Computed values

1. chlorine-terminated silicon (100)-(2×1) with singly capped dimer atoms and 6.8 × 10¹⁴ cm⁻² of fluorine in place of chlorine, recoil ejection of F from the surface, T = 0 K, cell area A = 1.18 nm², E_recoil = 6.915 eV, outward and ⊥ surface, outermost F bound to 1 surface Si, single trajectory: r2SCAN molecular dynamics potential energy change at 6.73 fs 1.65 eV, potential energy change at 14.89 fs 3.40 eV, potential energy change at 25.4 fs 4.63 eV, potential energy change at 36.56 fs 5.37 eV, potential energy change at 53.1 fs 5.86 eV, potential energy change at 72.29 fs 5.93 eV